Computed values

Calculations on the V_Al–N complex in Ni-Al compound Ni$_{2}$Al$_{3}$ (P$\bar{3}$m1, no. 164) (lowest-energy Al site, N coordinated by 4 Al, one Ni atom moved from its own sublattice to the Al sublattice) with r²SCAN (remark: not checked against measurements; the lowest interstitial has a host atom off its site, which may take a high barrier to reach; in the undisturbed crystal it would dissolve less, bind to vacancies more strongly and perhaps move faster; includes the vacancy's move to another kind of site) yield a binding energy of interstitial N to the vacancy (positive if they attract, without zero-point energy) of 0.89 eV and a binding energy of interstitial N to the vacancy (positive if they attract, with zero-point energy) of 0.89 eV.